Computed values

| Compound | Symmetry | Case | Theory | Remark | Ballistic conductance per unit width for a Fermi level shift of -0.2 eV [G₀/nm] | Ballistic conductance per unit width for a Fermi level shift of -0.1 eV [G₀/nm] | Ballistic conductance per unit width for a Fermi level shift of +0.1 eV [G₀/nm] | Ballistic conductance per unit width for a Fermi level shift of +0.2 eV [G₀/nm] |
|---|---|---|---|---|---|---|---|---|
| rhodium metal | Fm-3m, No. 225 | isolated 0.76 nm thick (100) slab, 4 atomic layers, with 6.9 Cl atoms/nm² adsorbed in an ordered layer on the top face, 300 K, current along [001] | PBEsol on rescaled r2SCAN geometries | not checked against measurements | 17.1 | 16.2 | 13.5 | 13.3 |